PBE gives cubic perovskite CaRuO3 (P = 2.5 GPa) a density of states within about 0.2 eV of the Fermi level of 0.473 states/eV per atom, a spin polarisation near the Fermi level of 1.43 % and a largest spin moment on one atom of 1.177 μB.

revPBE predicts that tetragonal Pt2Cu3Al5 (P4/mmm) (-1.5% biaxial strain parallel to (001)) has a density of states within about 0.2 eV of the Fermi level of 0.277 states/eV per atom.